DFT results

With HISS, we obtain for NbIrPb in F-43m a polycrystalline shear modulus in the Voigt-Reuss-Hill approximation of 71.96 GPa, a Hill Young's modulus E$_{H}$ of 191.9 GPa, an elastic stiffness c11 of 288.8 GPa, an elastic stiffness c12 of 143.9 GPa, an elastic stiffness c44 of 71.64 GPa and an isotropic Poisson ratio (VRH) of 0.334.